Simulation summary

- m-hafnium(IV) oxide, interstitial Ag, charge 0, spin 1/2, about C1 symmetry, nucleus: Hf with 7 O at 2.06 to 2.27 Å and 1 Ag at 2.75 Å, 2.75 Å from the atom with the most spin: HSE06 (remark: hardly checked against measurements for such a metal; this charge is never the stable one; the orbital term is left out, and may be large; the isotropic part lacks core polarization) principal ¹⁷⁷Hf hyperfine value (smallest in size) -0.04 MHz, principal ¹⁷⁷Hf hyperfine value (middle in size) 2.21 MHz, principal ¹⁷⁷Hf hyperfine value (largest in size) 14.8 MHz
- bare InAs(110) surface, surface As atom (bonded to H and 3 In; 0.4 Å below the adsorbate-free surface's top heavy atom) beside the adsorbed product of the step NH3 → NH2* + H* (NH3 dissociates at a bond to H), areal coverage of 0.64 per square nanometer: PBEsol ΔSCF on r2SCAN+rVV10 geometries (remark: its lab check passed, but had no case like this; the product may have lower forms) core-level As 3d5/2 binding-energy shift (relative to the substrate's own line) 0.51 eV
- amorphous In-Ga-Zn oxide (In:Ga:Zn = 1:3:2), 11 O atoms (those within 4 Å of the defect) at interstitial H (charge -1; as H on metal; nearest metals In at 1.8 Å, In at 2.3 Å, Ga at 2.4 Å, Ga at 2.7 Å and Ga at 3.1 Å): r²SCAN (remark: not checked against measurements; a learned potential made the glass; usually not the lowest form at this charge; includes a lasting rearrangement of the glass; without the cell's charged background, about 0.2 eV higher per unit of positive charge) mean initial-state O 1s binding-energy shift (relative to the same atoms without the defect) -0.05 eV
- gas-phase abstraction Ru(MeCp)2 + OH → Ru(cyclo[C(CH2)CHCHCHCH])(MeCp) + H2O: ωB97X-D3(BJ) reaction entropy at 298 K and 1 bar 13.6 J/(mol K), zero-point contribution to the reaction enthalpy -3.0 kJ/mol
- gaseous CoF2, name: cobalt difluoride: binary-encounter-Bethe (BEB) theory on G0W0 levels//ωB97X-D3(BJ) (remark: not checked against measurements) peak total electron-impact ionization cross section 5.96 Å², electron energy at the peak of the ionization cross section 122 eV
- bixbyite diindium trioxide [#206], Se substituting for O, spin-polarized, total moment 0 μB at charge state +4 and 1 μB at charge state +3: DD-r2SCAN (remark: it has rearranged away from the named sites; one charge is never the lowest (negative U); the host also self-traps holes; from an extrapolated curve; such barriers missed their lab check, and real ones can be far lower) Marcus capture barrier (hole capture at charge +3) 0.02 eV
- In-Ga-Zn oxide (amorphous, 3:2:1 metal atomic ratio), O atom (of a hydroxyl; neighbours Zn at 2.03 Å (which has 3 O), In at 2.23 Å (6 O); H at 0.985 Å; 0.98 Å from the defect) at interstitial H (charge +1; as a hydroxyl; nearest metals Zn at 2.4 Å, In at 2.6 Å, Zn at 2.8 Å, Ga at 3.2 Å and Ga at 3.4 Å), 1 eV smearing, energy calibration from the experimental ZnO peak position: r2SCAN with a full core hole (remark: such values missed their lab check; a learned potential made the glass) onset of the O K-edge absorption (where the cross-section reaches 0.25 Mb) 532.93 eV, centroid of the O K-edge absorption (over 528 to 548 eV) 539.08 eV, peak energy of the O K-edge absorption (1st of 4 peaks) 534.6 eV, peak energy of the O K-edge absorption (2nd of 4 peaks) 536.3 eV, peak energy of the O K-edge absorption (3rd of 4 peaks) 538.6 eV, peak energy of the O K-edge absorption (4th of 4 peaks) 545.2 eV
- isolated Co adatom on a pseudomorphic Ru monolayer on Mo(110): PBEsol (remark: not checked against measurements; the adatom is partly embedded, or the surface buckles under it; probably depends on the cell's size; the added element's arrangement is assumed) hopping diffusion barrier in the easiest direction 0.441 eV, barrier for exchange with a surface atom 0.551 eV
- adsorbed SiH2I2 on CoSi(100) (mixed Co/Si termination, Cl precoverage 8.5 nm⁻²), supercell area of 1.17 nm²: optB88-vdW//rev-vdW-DF2 (remark: the same calculation in rev-vdW-DF2 missed its lab check on clean surfaces; the surface itself rearranges; it may split as it lands; an adsorbate has partly split; an adsorbed state may be short-lived; it binds differently on the clean surface) change in adsorption energy from the clean surface (positive if weaker) 1.83 eV
- the reaction PtO(Cp)* → Pt(Cp)* + O* on Pt(111): harmonic transition-state theory on optB88-vdW//rev-vdW-DF2 (remark: the same calculation in rev-vdW-DF2 missed its lab check on barriers; an adsorbate's ring lies on the surface, and has nearly left its metal) log10 of the forward rate constant in s⁻¹ (200 °C) 10.3, log10 of the forward rate constant in s⁻¹ (300 °C) 10.9, log10 of the forward rate constant in s⁻¹ (400 °C) 11.3
- AlN(10-10) with all Al on-top sites singly occupied by NH2 and all N on-top sites by H, band of the Al-N stretch of NH2 bonded to Al and Hf (one mode per cell) at the reacting site before the step N-H* + N-Hf(NH2)3* → (N)2Hf(NH2)2* + NH3 (earlier: HfCl4 binds at N-H and loses Cl as HCl, then NH3 replaces the grafted group's Cl with NH2, releasing HCl (three times)), 0.9 nm² surface cell: r2SCAN+rVV10 harmonic wavenumber 679 cm-1
- reaction Cu(CH3CH(CH2)CH3)* → Cu(CH3C(CH2)CH3)* + H* on Al/Cu-terminated θ-CuAl2(101): harmonic transition-state theory on RPBE//rev-vdW-DF2 log10 of the backward rate constant in s⁻¹ (300 °C, per site at unit coverages) 5.1